Computed values

Q: What does r2SCAN meta-GGA give for V₅Nb₅Ge₆ in Amm2, orthorhombic?
A: The Nb 4d projected DOS at the Fermi level (states/eV per Nb atom) is 0.71, the V 3d projected DOS at the Fermi level (states/eV per V atom) is 0.85, the Ge 4s projected DOS at the Fermi level (states/eV per Ge atom) is 0.010 and the Ge 4p projected DOS at the Fermi level (states/eV per Ge atom) is 0.067.

Task: estimate the r2SCAN meta-GGA result for YHfRh2 in P4/mmm.
Answer: Y 4d projected DOS at the Fermi level (states/eV per Y atom) 0.32, Hf 5d projected DOS at the Fermi level (states/eV per Hf atom) 0.73 and Rh 4d projected DOS at the Fermi level (states/eV per Rh atom) 0.54

Task: estimate the r2SCAN meta-GGA result for Ce₅Ge₃C in Pm, monoclinic.
Answer: Ce 5d projected DOS at the Fermi level (states/eV per Ce atom) 0.27, Ce 4f projected DOS at the Fermi level (states/eV per Ce atom) 1.58, Ge 4s projected DOS at the Fermi level (states/eV per Ge atom) 0.004, Ge 4p projected DOS at the Fermi level (states/eV per Ge atom) 0.073 and C 2p projected DOS at the Fermi level (states/eV per C atom) 0.037

Q: What does r²SCAN+rVV10 give for VTiSe₄ in P2/m, monoclinic?
A: The Ti 3d projected DOS at the Fermi level (states/eV per Ti atom) is 0.22, the V 3d projected DOS at the Fermi level (states/eV per V atom) is 0.69 and the Se 4p projected DOS at the Fermi level (states/eV per Se atom) is 0.20.

Q: What does r2SCAN meta-GGA give for RaOsO3 in P63/mmc?
A: The Ra 6d projected DOS at the Fermi level (states/eV per Ra atom) is 0.027, the Os 5d projected DOS at the Fermi level (states/eV per Os atom) is 0.80 and the O 2p projected DOS at the Fermi level (states/eV per O atom) is 0.12.

Task: estimate the r²SCAN+rVV10 result for Tl₄N₂Br₅ in C2/m, monoclinic.
Answer: Tl 6s projected DOS at the Fermi level (states/eV per Tl atom) 0.28, Tl 6p projected DOS at the Fermi level (states/eV per Tl atom) 0.022, N 2p projected DOS at the Fermi level (states/eV per N atom) 0.005 and Br 4p projected DOS at the Fermi level (states/eV per Br atom) 0.39

Task: estimate the r2SCAN meta-GGA result for ThSi₂ in I4₁/amd, tetragonal.
Answer: Th 6d projected DOS at the Fermi level (states/eV per Th atom) 0.53, Th 5f projected DOS at the Fermi level (states/eV per Th atom) 0.57 and Si 3p projected DOS at the Fermi level (states/eV per Si atom) 0.27

Q: What does r2SCAN meta-GGA give for Ga₂Ir₂Co₂FeTi in P4̄m2, tetragonal?
A: The Ti 3d projected DOS at the Fermi level (states/eV per Ti atom) is 0.27, the Fe 3d projected DOS at the Fermi level (states/eV per Fe atom) is 0.054, the Co 3d projected DOS at the Fermi level (states/eV per Co atom) is 0.12, the Ir 5d projected DOS at the Fermi level (states/eV per Ir atom) is 0.18, the Ga 4s projected DOS at the Fermi level (states/eV per Ga atom) is 0.018 and the Ga 4p projected DOS at the Fermi level (states/eV per Ga atom) is 0.17.

Q: What does r2SCAN meta-GGA give for Sn₆Ag₆Ca in Immm, orthorhombic?
A: The Ca 3d projected DOS at the Fermi level (states/eV per Ca atom) is 0.30, the Ag 4d projected DOS at the Fermi level (states/eV per Ag atom) is 0.056, the Sn 5s projected DOS at the Fermi level (states/eV per Sn atom) is 0.092 and the Sn 5p projected DOS at the Fermi level (states/eV per Sn atom) is 0.41.

Q: What does r2SCAN meta-GGA give for FeNb₃ in P2₁/m, monoclinic?
A: The Nb 4d projected DOS at the Fermi level (states/eV per Nb atom) is 0.63 and the Fe 3d projected DOS at the Fermi level (states/eV per Fe atom) is 0.69.

Task: estimate the r2SCAN meta-GGA result for Hf2InN in R-3m.
Answer: Hf 5d projected DOS at the Fermi level (states/eV per Hf atom) 0.55, In 5s projected DOS at the Fermi level (states/eV per In atom) 0.019, In 5p projected DOS at the Fermi level (states/eV per In atom) 0.14 and N 2p projected DOS at the Fermi level (states/eV per N atom) 0.062

Task: estimate the r2SCAN meta-GGA result for Rh₃CaAs₂ in C2/m, monoclinic.
Answer: Ca 3d projected DOS at the Fermi level (states/eV per Ca atom) 0.16, Rh 4d projected DOS at the Fermi level (states/eV per Rh atom) 0.47, As 4s projected DOS at the Fermi level (states/eV per As atom) 0.019 and As 4p projected DOS at the Fermi level (states/eV per As atom) 0.25

Q: What does r2SCAN meta-GGA give for Zn₁₂RuMg₆ in R3̄, rhombohedral?
A: The Ru 4d projected DOS at the Fermi level (states/eV per Ru atom) is 0.63 and the Zn 3d projected DOS at the Fermi level (states/eV per Zn atom) is 0.005.

Q: What does r2SCAN meta-GGA give for Pt₂Sc₆C in P2₁/c, monoclinic?
A: The Sc 3d projected DOS at the Fermi level (states/eV per Sc atom) is 0.97, the Pt 5d projected DOS at the Fermi level (states/eV per Pt atom) is 0.13 and the C 2p projected DOS at the Fermi level (states/eV per C atom) is 0.085.

Q: What does r2SCAN meta-GGA give for AuPd₂Ba in R3̄m, rhombohedral?
A: The Ba 5d projected DOS at the Fermi level (states/eV per Ba atom) is 0.24, the Pd 4d projected DOS at the Fermi level (states/eV per Pd atom) is 0.19 and the Au 5d projected DOS at the Fermi level (states/eV per Au atom) is 0.088.

Task: estimate the r2SCAN meta-GGA result for Zr₂AuS₄ in Fd3̄m, cubic.
Answer: Au 5d projected DOS at the Fermi level (states/eV per Au atom) 0.049, Zr 4d projected DOS at the Fermi level (states/eV per Zr atom) 1.29 and S 3p projected DOS at the Fermi level (states/eV per S atom) 0.097

Q: What does r2SCAN meta-GGA give for Ni₆FeMn in P4/mmm, tetragonal?
A: The Mn 3d projected DOS at the Fermi level (states/eV per Mn atom) is 0.13, the Fe 3d projected DOS at the Fermi level (states/eV per Fe atom) is 0.13 and the Ni 3d projected DOS at the Fermi level (states/eV per Ni atom) is 0.41.

Q: What does r2SCAN meta-GGA give for Ta6PtSb in Pm-3?
A: The Ta 5d projected DOS at the Fermi level (states/eV per Ta atom) is 1.32, the Pt 5d projected DOS at the Fermi level (states/eV per Pt atom) is 0.68, the Sb 5s projected DOS at the Fermi level (states/eV per Sb atom) is 0.018 and the Sb 5p projected DOS at the Fermi level (states/eV per Sb atom) is 0.19.

Task: estimate the r2SCAN meta-GGA result for Sn₃NiSr₂ in Fmmm, orthorhombic.
Answer: Sr 4d projected DOS at the Fermi level (states/eV per Sr atom) 0.36, Ni 3d projected DOS at the Fermi level (states/eV per Ni atom) 0.75, Sn 5s projected DOS at the Fermi level (states/eV per Sn atom) 0.013 and Sn 5p projected DOS at the Fermi level (states/eV per Sn atom) 0.41

Task: estimate the r2SCAN meta-GGA result for Ga₄RhRu₂La in R3̄m, rhombohedral.
Answer: La 5d projected DOS at the Fermi level (states/eV per La atom) 1.08, La 4f projected DOS at the Fermi level (states/eV per La atom) 0.092, Ru 4d projected DOS at the Fermi level (states/eV per Ru atom) 1.24, Rh 4d projected DOS at the Fermi level (states/eV per Rh atom) 0.50, Ga 4s projected DOS at the Fermi level (states/eV per Ga atom) 0.031 and Ga 4p projected DOS at the Fermi level (states/eV per Ga atom) 0.26

Task: estimate the r2SCAN meta-GGA result for DyHg in Pm-3m.
Answer: Dy 5d projected DOS at the Fermi level (states/eV per Dy atom) 1.08 and Hg 5d projected DOS at the Fermi level (states/eV per Hg atom) 0.036

Q: What does r2SCAN meta-GGA give for Ba3Mg2Ag7 in R-3m?
A: The Ba 5d projected DOS at the Fermi level (states/eV per Ba atom) is 0.82 and the Ag 4d projected DOS at the Fermi level (states/eV per Ag atom) is 0.025.

Task: estimate the r2SCAN meta-GGA result for SrAl8 in I4/mmm.
Answer: Sr 4d projected DOS at the Fermi level (states/eV per Sr atom) 0.34 and Al 3p projected DOS at the Fermi level (states/eV per Al atom) 0.24

Task: estimate the r2SCAN meta-GGA result for NbO₂ in Pbca, orthorhombic.
Answer: Nb 4d projected DOS at the Fermi level (states/eV per Nb atom) 0.27 and O 2p projected DOS at the Fermi level (states/eV per O atom) 0.028